DFT results

With DFT (r2SCAN), we obtain for Ti2VSiC4 [P3m1, No. 156] a theoretical density of 3.868 g/cm^3, an average nearest-neighbor distance of 1.944 Å, an a of 3.240 Å, a lattice parameter c of 10.52 Å and an average distance from the V site to its 4 nearest neighbors of 1.961 Å.
Calculations on Cu2CoI4 [Fmm2] with DFT (r2SCAN) (remark: doubtful: two programs disagree under PBEsol) yield a median optical transition energy of 5.338 eV.
Calculations on BiScO3 [Cc, No. 9] (+1.5% uniaxial strain along [001], other dimensions held) with DFT (PBEsol) (remark: doubtful) yield a hole effective mass (harmonic mean over directions) of 1.943 mₑ.
With DFT (PBEsol), we obtain for VInMg2O6 [R3, No. 146] a hole effective mass (harmonic mean over directions) of 1.201 mₑ, a Voigt–Reuss–Hill shear modulus of 67.44 GPa, a VRH Young's modulus of 174.4 GPa, a second-order elastic constant C11 of 268.0 GPa and a second-order elastic constant C12 of 120.8 GPa.